| Formula | Space group | System | Functional | Density of electronic states g(E) within roughly 0.2 eV on either side of the Fermi level [states/eV per atom] |
|---|---|---|---|---|
| Ir2 Si2 Ta1 Zr1 | Pmn2₁, #31 | (1 0 0)-oriented surface, slab thickness = 5.8 Å | DFT-r2SCAN | 0.753 |